Calculated properties

According to GFN1-xTB (tight binding), W3MoSe7Te (P3m1) has a bulk elastic modulus of 56 GPa. At the PET-OMAD-S (machine-learned potential) level, TaWVP3 (Cm) shows a bulk elastic modulus of 205 GPa. At the PET-OMAD-S (machine-learned potential) level, Hf2TaC3 (P-3m1) shows a bulk elastic modulus of 255 GPa. According to PBEsol, lithium tetrafluoroaluminate (P-43m) has a bulk elastic modulus of 48 GPa. According to SevenNet-l3i5 (machine-learned potential), Sc2GaAl3N6 (Cm) has a bulk elastic modulus of 166 GPa. According to rigid-ion Morse (force field), Ti2GeO6 (C2) (remark: doubtful) has a bulk elastic modulus of 95 GPa. At the PBEsol level, Ga4PN3 (P-43m) shows a bulk elastic modulus of 147 GPa. At the PET-OMAD-S (machine-learned potential) level, TaWGe4 (Cmmm) shows a bulk elastic modulus of 168 GPa.